First-principles data

Formula  Case  Theory  Remark  log10 k_fwd (s⁻¹) at 200 °C  log10 k_fwd (s⁻¹) at 300 °C  log10 k_fwd (s⁻¹) at 400 °C  log10(k_rev/s⁻¹) at 300 °C, per site at unit coverages
CH₃C(a) → CH₃(a) + C(a) on the molybdenum (321) surface  -  harmonic transition-state theory on r2SCAN+rVV10//rev-vdW-DF2  the same calculation in rev-vdW-DF2 missed its lab check on barriers  1.5  3.7  5.2  -0.6
the reaction Ru(chd)* → Ru(cyclo[CH2CHCHCHCHCH])* + H* on Ru(10-11)  chd: 1,3-cyclohexadiene  harmonic transition-state theory on optB88-vdW//rev-vdW-DF2  the same calculation in rev-vdW-DF2 missed its lab check on barriers; the barrier may be too low, as DFT didn't follow the whole path  7.7  8.8  9.5  3.4